First-principles data

| compound | space group | method | remark | formation energy [eV/atom] | experimental value |
|---|---|---|---|---|---|
| BeSiAs2 | P-6m2 | PET-OMAD-S (machine-learned potential) | doubtful: it includes the strain energy of another functional's geometry | 0.43 | - |
| cubic Ti4Ni3PbO12 | Im-3 | PBE+U | - | -2.55 | - |
| rhombohedral VTlC2 | R3m | revPBE | - | 0.93 | - |
| tetragonal Cu2BaSe2 | I4/mmm | PBE | - | -0.86 | - |
| W2MoO9 | P4/mmm | WC | doubtful: it includes the strain energy of another functional's geometry | -2.07 | - |
| tetragonal NbTaO4 | P-42_1m | PBEsol | doubtful: it includes the strain energy of another functional's geometry | -2.67 | - |
| Hf2ZrMoN4 | P4mm | PET-OMat-S (machine-learned potential) | - | -1.42 | - |
| trigonal Nb2S2SeTe | P3m1 | PBE+D3(BJ) | - | -0.90 | - |
| rhombohedral RuLaBa2O6 | R-3 | RPBE | not the ground state | -2.42 | - |
| beta-Ge3N4 | P63/m | PBE | doubtful | 0.01 | Ge3N4 (phase not stated): formation enthalpy = -65.3 kJ/mol (298 K) |
| trigonal AlWN2 | P3m1 | revPBE | doubtful: it includes the strain energy of another functional's geometry | -0.41 | - |
| rhombohedral MoTi4N5 | R-3m | SCAN | doubtful: it includes the strain energy of another functional's geometry | -1.64 | - |